Calculated properties

Task: estimate the transition-state theory with Eckart tunneling on PBE0-D3(BJ)//ωB97X-D3(BJ) result for the reaction of SiH₂Cl₂ with Si₂Cl₆ to form SiH₂ClSiCl₃ and SiCl₄ in the gas phase (remark: not checked against measurements).
Answer: log10 k at 100 °C (high-pressure limit, k in cm³ molecule⁻¹ s⁻¹) -50.3, log10 k at 200 °C (high-pressure limit, k in cm³ molecule⁻¹ s⁻¹) -42.9, log10 k at 300 °C (high-pressure limit, k in cm³ molecule⁻¹ s⁻¹) -38.0 and log10 k at 400 °C (high-pressure limit, k in cm³ molecule⁻¹ s⁻¹) -34.5

Q: What does r2SCAN+rVV10 give for one Mg atom on free-standing graphene with a divacancy whose 4 rim atoms are replaced by O (where it lands) (remark: this method missed its lab check)?
A: The distance of the atom from the monolayer mid-plane is 1.11 Å.

Task: estimate the DD-r2SCAN result for hydrogen at an interstitial site paired with a substitutional fluorine impurity at the oxygen site in bixbyite yttrium oxide (in its lowest form at each charge) (remark: not checked against measurements).
Answer: relaxation volume ΔV_rel of the 0 charge state 3.8 Å³, biaxial strain coefficient of the defect formation energy ((001) plane, tensile positive), lowest value over all orientations, charge state 0 -42 meV/%, largest (most positive or least negative) strain derivative of the formation energy among defect orientations, (001) biaxial tension, q = 0 -29 meV/%, strain sensitivity of the defect formation energy under [110] uniaxial tensile stress, signed minimum over orientations (q = 0) -26 meV/% and strain derivative of the defect formation energy for uniaxial stress along [110] (tensile strain positive), charge state 0, maximum over defect orientations -6 meV/%

Q: What does transition-state theory on optB88-vdW//r2SCAN+rVV10 give for the reaction N-[C6H12BO2]* + MoO2Cl2 → N-MoOCl2(O[C6H12BO2])* at a full inhibitor layer of pinacolborane (bound by HBpin + H* → BC6H12O2* + H2; 1.7 per nm²) on amorphous Si₃N₄ surface with 4.3 NH₂ nm⁻² and 4.3 NH nm⁻² (1.16 nm² cell, gas at 10 Pa) (remark: not checked against measurements; its edge-sharing tetrahedra may be unusually reactive; one patch of a glass that a learned potential made; the product can fall back, so it assumes a further step that takes 1 s; the slab has a lower form; with estimated vibrations)?
A: The log10 of the site-normalised net rate (s⁻¹) at 250 °C, parallel reactions not considered is -7.8, the log10 of the site-normalised net rate (s⁻¹) at 400 °C, parallel reactions not considered is -9.2 and the log10 of the site-normalised net rate (s⁻¹) at 550 °C, parallel reactions not considered is -10.2.

Q: What does PBEsol + Boltzmann transport with a constant mean free path give for D024 HfPt₃ (r2SCAN structure) (remark: the same calculation in r2SCAN missed its lab check)?
A: The Hall carrier concentration nH at 295 K (from the magnitude of the mean RH) is 0.800 ×10²² cm⁻³ and the Hall mobility at 295 K normalized to a 1 nm mean free path is 1.02 cm²/(V s).

Task: estimate the r2SCAN on HSE06 geometries result for a substitutional oxygen impurity at the carbon site paired with a substitutional oxygen impurity at the carbon site in 4H-silicon carbide in P6₃mc (4H polytype, charge -1, spin 1/2, on the hexagonal site of C and the hexagonal site of C, about C1 symmetry, nucleus: C with 4 Si at 1.87 to 1.94 Å, 1.94 Å from the atom with the most spin).
Answer: spin density integrated over the atom's Voronoi cell 0.054 electrons

Task: estimate the scalar-relativistic r2SCAN result for an isolated Ti⁰–Ti⁰ atom pair (lowest electronic state found, classical scattering by the repulsive part of the potential, Ti striking Ti at rest, by laboratory energy) (remark: not checked against measurements).
Answer: elastic stopping cross section at 200 eV 305 eV Å², elastic stopping cross section at 600 eV 550 eV Å², elastic stopping cross section at 2000 eV 971 eV Å² and elastic stopping cross section at 6000 eV 1380 eV Å²

Q: What does DD-RSH-CAM give for a substitutional hydrogen impurity at the selenium site in 2H-molybdenum diselenide in P6₃/mmc (remark: this charge state isn't settled)?
A: The nearest-neighbour H–Mo distance, charge state +1 is 2.07 Å, the magnitude of the H displacement from its lattice site for defect charge +1 is 0.68 Å, the nearest-neighbour H–Mo distance, charge state 0 is 2.03 Å, the magnitude of the H displacement from its lattice site for defect charge 0 is 0.75 Å, the nearest-neighbour H–Mo distance, charge state -1 is 2.00 Å and the magnitude of the H displacement from its lattice site for defect charge -1 is 0.80 Å.

Q: What does ωB97M(2)//PBE0-D3(BJ) give for the gas-phase reaction Mn(Me-amd)2 → Mn(Me-amd) + Me-amd (Me-amd: N,N'-dimethylacetamidinato) (remark: not checked against measurements)?
A: The bond strength as the dissociation enthalpy at T = 298 K is 378.7 kJ/mol.

Task: estimate the r2SCAN result for an O atom (bonded to 3 In; 2.58 Å from the defect) at interstitial H (charge +1; as a hydroxyl; nearest metals In at 2.6 Å, In at 2.6 Å, In at 2.7 Å, In at 3.2 Å and In at 3.5 Å) in amorphous phase of In-Ga-Zn-O with 4:1:1 cation stoichiometry (remark: not checked against measurements; a learned potential made the glass; the structure isn't a minimum in HSE06; without the cell's charged background, about 0.2 eV higher per unit of positive charge; with the core hole its sign may differ).
Answer: O 1s binding energy shift in the initial-state approximation, relative to the O mean in the pristine film -0.21 eV and change in the atom's initial-state O 1s binding energy on introducing the defect 0.03 eV

Task: estimate the r2SCAN result for Mo/Si-terminated A15 Mo3Si(100) with 15.7 O atoms per nm², deposited at random and annealed (mean of 2 samples, 95 Å² surface cell).
Answer: mean interatomic distance of bonded Mo–O pairs linking added atoms and substrate 2.09 Å and mean interatomic distance of bonded Si–O pairs linking added atoms and substrate 1.67 Å

Task: estimate the rev-vdW-DF2 result for the CH₃CHCH₂* → CH₂CHCH₂* + H* step on the Si-terminated PtSi(011) slab (axes b < a < c) (remark: not checked against measurements).
Answer: energy change of the surface reaction, each species adsorbed on its own -0.04 eV